First-principles data

1. Ga$_2$InAlP$_3$As in Cm, no. 8: HISS cell volume per atom 21.9 Å³/atom